Simulation summary

Task: estimate the HSE06 ΔSCF on r²SCAN+rVV10 geometries result for a C atom (bonded to H, 2 C and Ru; one of 6 alike) of intact adsorbed Ru(EtCp)2 on adsorbate-free β-Si3N4(0001) (0.67 nm⁻² coverage) (remark: its lab check passed, but had no case like this; the surface is metastable, as it has a lower form; partly dissociated, with a bond stretched by over 18%).
Answer: C 1s core-level binding energy (CLBE, from the surface's pre-adsorption vacuum level, aligned to one measured peak) 290.32 eV

Q: What does PBEsol ΔSCF on r²SCAN+rVV10 geometries give for a C atom (bonded to 3 H and N; C-N 1.45 Å) of intact adsorbed Ti(NMe2)4 on pristine monoclinic ZrO2(-111) (0.75 nm⁻² coverage) (remark: its lab check passed, but had no case like this)?
A: The C 1s core-level binding energy (CLBE, from the surface's pre-adsorption vacuum level, aligned to one measured peak) is 290.58 eV.

Task: estimate the PBEsol ΔSCF on r²SCAN+rVV10 geometries result for a C atom (in C2H5Zn; bonded to 2 H, C and Zn) of the adsorbed product of the step ZnEt2 → ZnEt* + Et* on bare Co(0001) slab (1.19 nm⁻² coverage) (remark: its lab check passed, but had no case like this; the product may have lower forms; the hole is probably overscreened in this small cell).
Answer: EB(C 1s) (EF = 0, calibrated to one experimental line) 283.40 eV

Q: What does PBEsol ΔSCF on r²SCAN+rVV10 geometries give for a C atom (in C12H10Co2O6; bonded to O and Co; one of 4 alike) of reacted dicobalt hexacarbonyl tert-butylacetylene (rearranged) on pristine monoclinic HfO2(-111) (0.76 nm⁻² coverage) (remark: its lab check passed, but had no case like this; other products may be lower; less sure, as electrons probably drifted into a level that the hole pulls down)?
A: The C 1s core-level binding energy (CLBE, from the surface's pre-adsorption vacuum level, aligned to one measured peak) is 293.14 eV.

Q: What does r²SCAN ΔSCF on r²SCAN+rVV10 geometries give for a C atom (in C6H18N3Ta; bonded to 3 H and N; one of 6 alike) of the adsorbed product of the step O-H* + O-Ta(NMe2)4* → (O)2Ta(NMe2)3* + HNMe2 (earlier: Ta(NMe2)5 binds at O-H and loses NMe2 as HNMe2) on amorphous SiO2 bearing 4.1 OH groups per square nanometer (0.69 nm⁻² coverage) (remark: its lab check passed, but had no case like this; one small patch, and a learned potential made the glass; the surface is metastable, as it has a lower form; the product may have lower forms)?
A: The C 1s core-level binding energy (CLBE, from the surface's pre-adsorption vacuum level, aligned to one measured peak) is 290.91 eV.

Task: estimate the HSE06 ΔSCF on r²SCAN+rVV10 geometries result for a C atom (bonded to H, O and 2 C) of intact adsorbed AlMe2(OiPr) on bare GaN(10-10) (coverage 1.01 per nm²) (remark: its lab check passed, but had no case like this; at best metastable, as a reacted form is lower).
Answer: C 1s core-level binding energy (CLBE, from the surface's pre-adsorption vacuum level, aligned to one measured peak) 291.39 eV

Q: What does RPBE ΔSCF on r²SCAN+rVV10 geometries give for a C atom (in C6H14N; bonded to H, N and 2 C; C-N 1.51 Å, C-C 1.53 Å) of the adsorbed product of the step SiH3(NiPr2) → SiH3* + NiPr2* on W(110) with half a monolayer of O adsorbed at three-fold hollows in a (2×1) pattern (0.88 nm⁻² coverage) (remark: its lab check passed, but had no case like this; the product may have lower forms)?
A: The EB(C 1s) (EF = 0, calibrated to one experimental line) is 284.99 eV.

Q: What does r²SCAN ΔSCF on r²SCAN+rVV10 geometries give for a C atom (in C14H18Ru; bonded to 2 C and Ru, and to Ru of the surface) of reacted Ru(EtCp)2 (rearranged) on bare Ru(0001) (coverage 0.99 per nm²) (remark: its lab check passed, but had no case like this; other products may be lower)?
A: The EB(C 1s) (EF = 0, calibrated to one experimental line) is 283.76 eV.